Al$_2$B$_4$N$_3$P$_3$ in #8; GGA-PBEsol; D(E) averaged from about 0.4 eV below to about 0.4 eV above E$_F$ 0.091 states/eV per atom
Pt2Pd4Si3 in Amm2, Au substituting for Pd (site 1 of 3), 1 in 16; LAK; D(E) averaged from about 0.4 eV below to about 0.4 eV above E$_F$ 0.159 states/eV per atom
Zn3Si2GeP6 in P31m; r²SCAN (remark: doubtful: the average over energy may be far from the value at the Fermi level itself, and can even change the other way); D(E) averaged from about 0.4 eV below to about 0.4 eV above E$_F$ 0.167 states/eV per atom
PtNi$_3$ in #65, substitutional copper on the nickel site (CuNi) (next to 8 Ni and 4 Pt), doped with 4.17% copper; GGA-PBEsol; D(E) averaged from about 0.4 eV below to about 0.4 eV above E$_F$ 1.476 states/eV per atom; spin polarization around the Fermi energy -52.26 %; largest local magnetic moment (spin contribution) 0.783 Bohr magnetons
Pt$_6$ZnSn in #123; WC; D(E) averaged from about 0.4 eV below to about 0.4 eV above E$_F$ 0.643 states/eV per atom
iridium ditelluride (IrTe$_2$) in #12; GGA-PBE; D(E) averaged from about 0.4 eV below to about 0.4 eV above E$_F$ 0.276 states/eV per atom
AgTaS$_3$ in #63, substitutional phosphorus on the sulfur site (PS) (4-fold site), doped with 16.7% phosphorus; optB88-vdW (remark: doubtful); D(E) averaged from about 0.4 eV below to about 0.4 eV above E$_F$ 0.252 states/eV per atom
Y$_6$Fe$_3$Cu in #147; GGA-PBE; D(E) averaged from about 0.4 eV below to about 0.4 eV above E$_F$ 1.118 states/eV per atom; spin polarization around the Fermi energy -30.51 %; largest local magnetic moment (spin contribution) 0.878 Bohr magnetons
Pt2S2SeTe in Pm, As substituting for Te, 12.5% As; PBE+D3(BJ); D(E) averaged from about 0.4 eV below to about 0.4 eV above E$_F$ 0.232 states/eV per atom
PtGeSb2Te5 in P3m1; rev-vdW-DF2 (remark: doubtful: the k-mesh, or the interpolation on it, may be too coarse); D(E) averaged from about 0.4 eV below to about 0.4 eV above E$_F$ 0.558 states/eV per atom
Ti2GeSi3 in C2, As substituting for Si (next to 5 Si and 5 Ti), 5.56% As; GGA-PBE; D(E) averaged from about 0.4 eV below to about 0.4 eV above E$_F$ 0.348 states/eV per atom
ordered W$_{0.75}$Mo$_{0.25}$B$_2$ in #156, substitutional oxygen on the boron site (OB) (site 6 of 8), doped with 12.5% oxygen; GGA-PBE; D(E) averaged from about 0.4 eV below to about 0.4 eV above E$_F$ 0.319 states/eV per atom
NbSSe in #187, neutral sulfur-on-selenium antisite (SSe), 24-atom host supercell; rev-vdW-DF2 (remark: doubtful); D(E) averaged from about 0.4 eV below to about 0.4 eV above E$_F$ 0.693 states/eV per atom
ordered W$_{0.5}$Mo$_{0.5}$ in #65; GGA-PBE (remark: doubtful); D(E) averaged from about 0.4 eV below to about 0.4 eV above E$_F$ 0.566 states/eV per atom
CuSn$_3$O$_4$ in #99; rev-vdW-DF2 (remark: doubtful); D(E) averaged from about 0.4 eV below to about 0.4 eV above E$_F$ 0.188 states/eV per atom
Mg$_5$In in #189, substitutional tin on the indium site (SnIn), site fraction 1/6; r²SCAN (remark: doubtful); D(E) averaged from about 0.4 eV below to about 0.4 eV above E$_F$ 0.375 states/eV per atom